Calculated properties

With GGA-PBE, we obtain for the (010) surface of CaSb2 (P21/m) (6.4 Å film) a γ_surf of 0.6 J/m².